DFT results

GGA-PBE predicts that Pd3Au3Sn2 (space group R3m) (on the lattice of Pd3Cu3Sn2) has a mean distance to the closest neighbouring atom of 2.699 Å and an average distance from the Au site to its first coordination shell of 2.819 Å. AM05 gives Sc2La (space group Fd-3m) a ΔHf of 0.29 eV/atom. GGA-PBE gives NbMo (space group Cmmm) (+0.75% shear strain between [010] and [100]) a lowest Γ-point phonon frequency excluding acoustic modes (imaginary reported as negative) of 190.0 cm-1. GGA-PBEsol predicts that ordered Sc0.5In0.5N (space group R-3m) has a second-order elastic constant C13 of 102.3 GPa, a second-order elastic constant C33 of 358.8 GPa and a second-order elastic constant C44 of 86.02 GPa. LAK predicts that ordered Sn1.5Si0.5Pb (space group Cm) has a N(E) within ~0.2 eV of EF of 0.145 states/eV per atom. GGA-PBE gives NbNiAl2 (space group I-4m2) a N(E) within ~0.2 eV of EF of 0.870 states/eV per atom and a mean carrier speed at the Fermi energy of 2.973 10⁵ m/s. HSE06+D3(BJ) predicts that CdZnSeTe (space group P3m1) (-4.5% uniaxial strain along [1-100]) has a calculated minimum direct band gap of 1.391 eV. GGA-PBEsol gives Pb2BiTaO6 (space group Amm2) (-0.75% biaxial strain in the (001) plane) (remark: doubtful) a direction-averaged hole mass mh (harmonic mean) of 0.599 m0. CHGNet 0.3.0 (machine-learned potential) gives an ultrathin sheet of WSeTe (+2.25% uniaxial strain along a shortest lattice vector, other dimensions held) a strain-induced change in total energy of 3.384 meV per atom and a uniaxial stress (tension positive) of 1.328 N/m. PET-OMAD-S (machine-learned potential) predicts that Pt4Zn3Sn3 (space group P2/m) has a G_VRH of 36.19 GPa and a Hill-averaged Young's modulus of 99.39 GPa. GGA-PBE gives aluminum nitride (space group F-43m) (+1% biaxial strain in the (111) plane) a direction-averaged hole mass mh (harmonic mean) of 0.641 m0, a strain-induced change in total energy of 3.062 meV per atom and a ⟨σ∥⟩ (tension positive) of 4.586 GPa. optB88-vdW predicts that AgCuTa2S6 (space group Cmmm) (remark: doubtful: the average over energy may be far from the value at the Fermi level itself, and can even change the other way) has a N(E) within ~0.2 eV of EF of 0.222 states/eV per atom.